HSE06+D3(BJ) predicts that a gadolinium dopant on a tantalum site (GdTa) (site 1 of 2) in 4Hb-TaS$_{2}$ (1/12 substitution) has a near-Fermi-level density of states (DOS, window half-width ≈ 0.4 eV) of 0.327 states/eV per atom, a degree of spin polarisation around E$_{F}$ of 27.30 %, a total spin magnetic moment of the cell of 3.426 μB and a largest atomic spin magnetic moment of 7.025 μB. PET-OMat-S (machine-learned potential) gives a (010)-oriented orthorhombic Rh$_{6}$Mg$_{5}$Te surface (Cmmm, #65) (6.6 Å thick film) a γ$_{surf}$ of 1.50 J/m2. LDA predicts that a rhodium dopant on an aluminum site (RhAl) in L12 AlPt$_{3}$ (1/8 substitution) has a near-Fermi-level density of states (DOS, window half-width ≈ 0.4 eV) of 0.800 states/eV per atom. PET-OMat-S (machine-learned potential) predicts that a hafnium dopant on a bismuth site (HfBi) in monoclinic BiBa$_{2}$SbO$_{6}$ (1/4 substitution) has a substitution energy of -6.27 eV. GGA-PBEsol predicts that a neutral molybdenum-on-tantalum antisite defect (MoTa) (next to 4 Mo and 4 Nb) in orthorhombic Mo$_{3}$NbTa$_{4}$ (Pmmm, #47) (supercell of 32 atoms) has a near-Fermi-level density of states (DOS, window half-width ≈ 0.4 eV) of 0.870 states/eV per atom. HSE06 predicts that a (010)-oriented monoclinic Y$_{6}$BSe$_{3}$S$_{2}$ surface (C2/m, #12) (5.9 Å thick film) has a near-Fermi-level density of states (DOS, window half-width ≈ 0.2 eV) of 0.401 states/eV per atom. optPBE-vdW gives an indium dopant on a titanium site (InTi) in cubic Rh$_{3}$Ti (Pm$\bar{3}$m, #221) (1/8 substitution) a near-Fermi-level density of states (DOS, window half-width ≈ 0.4 eV) of 0.932 states/eV per atom. GGA-PBEsol gives tetragonal Hg$_{3}$SnS$_{4}$ (I$\bar{4}$2m, #121) a volume per atom of 27.0 Å^3/atom. PET-OMat-S (machine-learned potential) gives monoclinic NiV$_{2}$Si$_{2}$ (C2/m, #12) an isotropic shear modulus μ (Hill approximation) of 59.83 GPa, a VRH-averaged elastic modulus E of 161.6 GPa, a Poisson's ratio (Voigt–Reuss–Hill average) of 0.351, a speed of sound (longitudinal, polycrystalline) of 6.800 km s⁻¹, an isotropic aggregate V$_{S}$ of 3.260 km s⁻¹ and a Θ$_{D}$ (elastic) of 466.7 K. HSE06 predicts that a bismuth dopant on a titanium site (BiTi) (site 5 of 6) in Magnéli phase Ti$_{6}$O$_{11}$ (1/12 substitution) (remark: doubtful: it includes the strain energy of another functional's geometry) has a substitution energy of 5.92 eV. r2SCAN+SOC gives SrCa2Mg2Ga2 (R-3m) a near-Fermi-level density of states (DOS, window half-width ≈ 0.2 eV) of 0.354 states/eV per atom. r²SCAN predicts that a neutral In-on-Ag antisite (6-fold site) in Sr3Ag8In3 (C2/m) (28-atom cell) has a near-Fermi-level density of states (DOS, window half-width ≈ 0.4 eV) of 0.419 states/eV per atom. HISS predicts that a (100) thin film of Pt$_{4}$Rh$_{4}$Ru (film thickness ~8 Å, plane indexed on the ordered lattice, Pd replacing the outermost Pt atoms) has a near-Fermi-level density of states (DOS, window half-width ≈ 0.2 eV) of 0.624 states/eV per atom. r2SCAN-L predicts that a neutral missing magnesium atom (VMg) in hexagonal RhMg$_{2}$Si (P6$_{3}$/mmc, #194) (supercell of 32 atoms) (remark: doubtful) has a near-Fermi-level density of states (DOS, window half-width ≈ 0.4 eV) of 0.347 states/eV per atom. r²SCAN gives a neutral Nb-on-Ni antisite in Nb6RhNi (Pm-3) (32-atom cell, from the pure elements) an E$_{form}$ of 0.37 eV. LAK gives SrSO2 (Aea2) a directionally averaged hole effective mass (harmonic mean) of 1.694 m₀.